Computed values

scandium trialuminide (Al3Sc) in Pm-3m, Zr replacing Al at the coherent twin interface with (111) twin plane
functional: r2SCAN
μ(Zr) at the nearest site to the fault plane: 0.63 μ_B